DFT results

formula  space group  experiment  theory  result
tetragonal Si3V5  -  density = 5.27 g/cm³, a = 9.41, c = 4.747 Å (W5Si3 type)  DFT (PBEsol)  density ρ 5.555 g/cm3; average nearest-neighbour interatomic distance 2.430 angstrom; a 9.309 angstrom; c lattice constant 4.677 angstrom; average V-site bond length (first coordination sphere) 2.739 angstrom
BiO3Ti  #167  -  DFT (r2SCAN)  density ρ 8.369 g/cm3; average nearest-neighbour interatomic distance 2.097 angstrom; a 5.737 angstrom; c lattice constant 12.73 angstrom; average Ti-site bond length (6 nearest neighbors) 2.024 angstrom